## orthorhombic Ca₃Ge in Pnma
r2SCAN results
volume: 32.0 Å³ per atom

## orthorhombic MoNpB₄ in Pbam
r2SCAN results
density: 9.75 g/cm³
cohesive energy: 6.37 eV/atom
states at Fermi level: 0.34 per eV per atom

## LiAgAl2S4 in Pc
r2SCAN results
density: 3.00 g/cm³
energy above competing phases: 0 meV/atom
cohesive energy: 4.12 eV/atom

## hexagonal AuYbAs in P6̄2m
r2SCAN results
calculated band gap: 0.00 eV

## monoclinic CoZr₂Si₂ in C2/m
r2SCAN results
density: 6.18 g/cm³
energy above competing phases: -8 meV/atom
cohesive energy: 5.98 eV/atom
states at Fermi level: 0.37 per eV per atom

## monoclinic CsSb₂F₁₁ in P2₁/c
r²SCAN+rVV10 results
density: 4.35 g/cm³
energy above competing phases: -7 meV/atom
cohesive energy: 3.83 eV/atom

## tetragonal OsFeSr₂O₆ in I4/m
r²SCAN with spin-orbit coupling in second variation results
orbital moment of the most magnetic atom in r2SCAN: 0.045 μB

## Ra2BaPtPo2 in P-3m1, compare: mixture
LDA results
volume in LDA: 39.95 Å³ per atom
formation energy in LDA: -1.124 eV per atom

## tetragonal GaRe₂V in P4/mmm, no spin
r2SCAN results
density: 14.61 g/cm³
cohesive energy: 5.74 eV/atom
states at Fermi level: 0.67 per eV per atom

## tetragonal ZrNaSb in P4/nmm
r2SCAN results
net magnetic moment: 0.12 μB per atom

## K3U4O12 in P4mm
r2SCAN results
calculated band gap: 0.15 eV

## monoclinic Tl₄TeO₅ in P2₁
r²SCAN+rVV10 results
formation energy: -0.95 eV per atom

## tetragonal Be₂Nb₄TiSi in I4/mcm
r2SCAN results
density: 6.47 g/cm³
energy above competing phases: 29 meV/atom
cohesive energy: 5.67 eV/atom
states at Fermi level: 1.01 per eV per atom

## trigonal Cs₃Sb₂I₃Br₆ in P3m1
r²SCAN+rVV10 results
volume: 39.6 Å³ per atom

## rhombohedral MnNiI₂ in R3m
r2SCAN results
remark: the magnetic order is undecided
largest atomic moment: 4.14 μB
magnetisation: 0.00 T
lead of parallel spins over the best other order: 0.0 meV per magnetic atom

## hexagonal RuTaGe in P6̄2m
PBE results
net magnetic moment: 0.00 μB per atom

## monoclinic Ti₅Se₃S₇ in Cm
HSE06 results
calculated least direct gap: 0.47 eV

## orthorhombic TaRuO₄ in Cmmm
r2SCAN results
volume: 11.3 Å³ per atom

## orthorhombic ZrLaPN₄ in Cmcm
r²SCAN+rVV10 results
net magnetic moment: 0.00 μB per atom

## monoclinic TlCsO in C2/m
r2SCAN results
net magnetic moment: 0.00 μB per atom

## tetragonal UPaBaO₆ in P4/nmm
r2SCAN results
calculated least direct gap: 1.73 eV

## triclinic Nb₂Na₅Se₈I₅ in P1
r²SCAN+rVV10 results
net magnetic moment: 0.00 μB per atom

## triclinic Al₂MgGeO₆ in P1̄
r2SCAN results
bulk modulus: 223 GPa

## rhombohedral Zn₃SeO₆ in R3
r2SCAN results
formation energy: -1.20 eV per atom